First-principles data

compound & case & method & magnetic moment within the GeCl's atomic spheres (at 184.56 fs) [μB] & magnetic moment within the GeCl's atomic spheres (at 228.28 fs) [μB] & magnetic moment within the GeCl's atomic spheres (at 272 fs) [μB] & magnetic moment within the GeCl's atomic spheres (at 315.72 fs) [μB] \\
\hline
Cl-covered Si$_{0.5}$Ge$_{0.5}$(100)(2×1) (two Cl per dimer, one on each atom) & recoil ejection of GeCl from the surface, kick 25° from the outward normal at a random open azimuth to the group GeCl as a whole, which has 2 Ge-Ge and 1 Ge-Si bonds to the surface and whose Ge lies 2.05 Å below the highest atom, 1.22 nm² cell at 0 K, one trajectory after a recoil of 7.157 eV & r²SCAN molecular dynamics & 0.24 & 0.29 & 0.30 & 0.35 \\